Compound & Symmetry & System & Theory & Cr nearest-neighbour distance at the dislocation core [Å] & Löwdin charge on Cr at the dislocation core [e] & Lowest-energy site to core center distance [Å] & Excess Voronoi cell volume at its preferred segregation site in the solute-free core [%] \\
\hline
aluminum (Al) & Fm-3m & substitutional Cr (Al site) at the 1/2⟨110⟩ dislocation of 60° character, Burgers vector b = 1/2⟨110⟩, ξ = ⟨110⟩, glide on (111), linear defect density of 1 per 8.5 Å & DFT-PBEsol & 2.60 & 0.41 & 2.9 & -2.3 \\